Compound, Symmetry, Case, Theory, Electron affinity [eV]
V2CdBr6, -, sheet, HISS, 2.88
(1 0 0)-oriented CaAl2Se4 surface, "I422, No. 97", film 14.9 angstroms in thickness, r2SCAN, 3.08
LiCaCoH6, -, "(110) film, ~9 Å thick", PBEsol, 2.99
Y2CF2, -, "(11-20) film, about 7 Å thick (on the ordered crystal's own axes), with Sc for the outermost Y", optB88-vdW, 2.46
(1 0 0)-oriented Sr2Cu2ZnO2S2 surface, "I4/mmm, No. 139", film 7.9 angstroms in thickness, vdW-DF-cx, 2.91
CsLiCdTe2, I-4m2, "(100) surface, 9.2 Å film", HSE06, 2.71
(1 0 1)-oriented LaAgF4 surface, "P4/mmm, No. 123", film 9.9 angstroms in thickness, PBEsol, 3.29
(0 1 0)-oriented CsHgBrI2 surface, "P21/m, No. 11", film 13.4 angstroms in thickness, v2-sregTM, 3.64